DFT results

formula  case  functional  remark  formation energy (against CH4(g) and H2(g)) [eV]  change in adsorption energy from the clean surface (positive if weaker) [eV]
CH3CC(ads) on (Al,Rh)-terminated RhAl(110) with AlCl(ads) already present at 4.9 nm⁻²  1.01 nm² cell  r2SCAN+rVV10//rev-vdW-DF2  the same calculation in rev-vdW-DF2 missed its lab check on clean surfaces  4.29  0.53